When Ag₂Sr₂AsPO₈ (Amm2) (under uniaxial strain of -1% in the [010] direction) is calculated with GGA-PBEsol, the lowest q = 0 optical phonon frequency ν_opt (minus sign if imaginary) is 35.57 cm^-1, the ⟨ε∞⟩ is 3.684 and the static refractive index n(0) averaged over directions is 1.919.